First-principles data

According to r2SCAN+U and HSE06, monoclinic Sr₂MnSn₂O₈ (C2/m) has a static dielectric constant ε_0 of 10.2.

According to r2SCAN and HSE06, rhombohedral YbBO₃ (R-3c) has a static dielectric constant ε_0 of 11.3.

At the r2SCAN and r2SCAN+rVV10 level, rhombohedral RbSmSe₂ (R-3m) shows a static dielectric constant ε_0 of 11.9.

According to r2SCAN and r2SCAN+rVV10, tetragonal Sr₂Ca₂As₂O (I4/mmm) has a static dielectric constant ε_0 of 17.8.

At the r2SCAN level, Lu15ScO24 (C2) shows a static dielectric constant ε_0 of 13.0.

At the r2SCAN level, triclinic BiGeF₅ (P1) shows a static dielectric constant ε_0 of 15.6.

According to r2SCAN, cubic CaTiF₆ (Fm-3m) (remark: has imaginary modes) has a static dielectric constant ε_0 of 5.9.

At the r2SCAN+U and HSE06 level, triclinic Cr(SO₄)F (P-1) shows a static dielectric constant ε_0 of 6.2.

According to r2SCAN, orthorhombic BaCaGe (Pnma) has a static dielectric constant ε_0 of 29.7.

At the r2SCAN level, rhombohedral Ba₃SrZn₂W₂O₁₂ (R3m) shows a static dielectric constant ε_0 of 35.5.

According to r2SCAN and r2SCAN+rVV10, monoclinic InSbS₄ (P2/m) has a static dielectric constant ε_0 of 14.4.

According to r2SCAN, Li5TaO5 (C2/m) has a static dielectric constant ε_0 of 20.2.